Simulation summary

H interstitial near the interface of fully strained Al0.25Ga0.75N on GaN(0001), 2.5 Å into the Al0.25Ga0.75N from interface 1, the Ga face, (0001), of GaN against Al0.25Ga0.75N, bonded to 1 Ga + 1 N at charge +1, bonded to 1 Al + 2 Ga at charge -1 by HSE06 (remark: one site in one model; a metastable level; this method missed its lab check) -> transition level above valence band of GaN (0/-1) 1.96 eV, transition level below conduction band of GaN (0/-1) 1.25 eV, transition level above valence band of Al0.25Ga0.75N (0/-1) 2.16 eV, transition level below conduction band of Al0.25Ga0.75N (0/-1) 1.56 eV
an O vacancy near the interface of SiO2 on GaN(1-100), 0.7 Å into the amorphous SiO2 from interface 2, at a site bonded to 1 Ga + 1 Si by HSE06 (remark: one site in one model; a metastable level; not converged with the cell's size; this method missed its lab check) -> transition level above valence band of GaN (+2/+1) 1.88 eV, transition level below conduction band of GaN (+2/+1) 1.33 eV, transition level above valence band of amorphous SiO2 (+2/+1) 3.12 eV, transition level below conduction band of amorphous SiO2 (+2/+1) 4.35 eV, transition level above valence band of GaN (+1/0) 1.06 eV, transition level below conduction band of GaN (+1/0) 2.15 eV
interstitial H atom near the interface of Al2O3 with GaN(0001), 5.1 Å into the GaN from interface 2, the N face, (000-1), of GaN against Al2O3, bonded to 1 N at charge +1, bonded to 3 Ga at charge -1 by TASK (remark: one site in one model; one charge is only metastable; the same calculation in HSE06 missed its lab check) -> transition level above valence band of GaN (+1/0) 3.53 eV
an N vacancy near the interface of Si3N4 on the polar faces of GaN, 4.0 Å into the amorphous Si3N4 from interface 2, the N face, (000-1), of GaN against Si3N4, at a site bonded to 3 Si by HSE06 (remark: one site in one model; one charge is only metastable; this method missed its lab check) -> transition level above valence band of GaN (+1/0) 3.68 eV, transition level below conduction band of GaN (+1/0) -0.47 eV, transition level above valence band of amorphous Si3N4 (+1/0) 3.29 eV, transition level below conduction band of amorphous Si3N4 (+1/0) 1.16 eV